Simulation summary

GGA-PBEsol run on hexagonal Al5Mn(10-10) surface (P-62m, #189), film thickness 12.1 Å finished: electron work function = 3.81 eV
HSE06 run on orthorhombic CoZr2Sc(001) surface (Pnma, #62), film thickness 8.5 Å finished: electron work function = 3.94 eV